Q: What does PBEsol give for orthorhombic ZrGeTe4 (110) (space group Cmc2_1) (7.7 Å thick film)?
A: The ionisation energy is 4.8 eV.

Q: What does LDA give for β-trisilicon tetranitride (0001) (4.4 Å thick film)?
A: The ionisation energy is 6.1 eV.

Task: estimate the PBE result for a (010) slab of orthorhombic titanium orthosilicate (TiSiO4) (space group Cmmm) (15.9 Å thick film).
Answer: ionisation energy 7.5 eV

Task: estimate the PBE+D4 result for orthorhombic NaKTe (001) (space group Pnma) (4.7 Å thick film).
Answer: ionisation energy 3.2 eV

Task: estimate the r2SCAN result for monoclinic InAl5P6 (010) (space group Cm) (17.6 Å thick film).
Answer: ionisation energy 5.9 eV

Q: What does PBE give for wurtzite zinc monosulfide (10-10) (13.3 Å thick film)?
A: The ionisation energy is 6.0 eV.
In experiments on ZnS (phase not stated), the ionisation energy is 7.5 eV (photothreshold).

Task: estimate the r2SCAN result for a (10-10) slab of rhombohedral dialuminum trisulfide (Al2S3) (space group R-3c) (7.0 Å thick film).
Answer: ionisation energy 6.3 eV

Task: estimate the r2SCAN+rVV10 result for a (11-20)-oriented slab of thallium bismuth ditelluride (TlBiTe2) (thickness ≈ 11 Å, Sc substituted for the outermost Bi).
Answer: ionisation energy 4.8 eV